Simulation summary

Compound; System; Method; Remark; Result
gaseous AlMe2(iPr-amd)⁺; doublet, cation of: (N,N'-diisopropylacetamidinato)dimethylaluminium; ωB97X-D3(BJ); -; "Al-C distance (center to ligand) 1.935 Å; Al-N distance (center to ligand) 2.034 Å; C-Al-C angle 131 degrees; smallest C-Al-N angle 110 degrees; largest C-Al-N angle 111 degrees; N-Al-N angle 64 degrees"
reactant complex of the gas-phase ligand exchange NbH3Cp2 + Al(CH3)3 → NbH3(CH3)Cp + Al(CH3)2Cp; singlet; ωB97X-D3(BJ); -; "Al-C distance (bond that the reaction forms) 3.33 Å; Al-C Mayer bond order (bond that the reaction forms) 0.00"
intermediate of the gas-phase ligand exchange MnCp2 + AlCl3 → MnCpCl + AlCpCl2; sextet, with both the old and the new bonds; ωB97X-D3(BJ); -; "Al-C distance (bond that the reaction forms) 2.02 Å; Al-C Mayer bond order (bond that the reaction forms) 1.03"
the transition state of the gas-phase ligand exchange Al(CH3)2Cl + TiCl4 → Al(CH3)Cl2 + Ti(CH3)Cl3; singlet path; ωB97X-D3(BJ); -; "Al-C distance (breaking bond) 2.71 Å; Al-C Mayer bond order (breaking bond) 0.18; Ti-Cl distance (breaking bond) 3.22 Å; Ti-Cl Mayer bond order (breaking bond) 0.12; Al-Cl distance (forming bond) 2.11 Å; Al-Cl Mayer bond order (forming bond) 1.10"
transition state of the gas-phase ligand exchange AlH(CH3CH(CH3)O)(CH3) + SiH4 → AlH2(CH3CH(CH3)O) + SiH3CH3; singlet path; ωB97X-D3(BJ); -; "Al-C distance (breaking bond) 2.08 Å; Al-C Mayer bond order (breaking bond) 0.62; Si-H distance (breaking bond) 1.68 Å; Si-H Mayer bond order (breaking bond) 0.45; Al-H distance (forming bond) 1.67 Å; Al-H Mayer bond order (forming bond) 0.45"
transition state of the gas-phase reaction Al(CH3CH(CH3)O)(CH3)2 + SiCl(OSiH3)3 → Al(CH3CH(CH3)O)(CH3)Cl + Si(CH3)(OSiH3)3; "singlet path; second reactant: a molecular model of a chloride; surface modeled: silica"; ωB97X-D3(BJ); another of the model's groups binds in the highest saddle, which may lie too low; "Al-C distance (breaking bond) 2.54 Å; Al-C Mayer bond order (breaking bond) 0.23; Si-Cl distance (breaking bond) 2.42 Å; Si-Cl Mayer bond order (breaking bond) 0.66; Al-Cl distance (forming bond) 3.20 Å; Al-Cl Mayer bond order (forming bond) 0.11"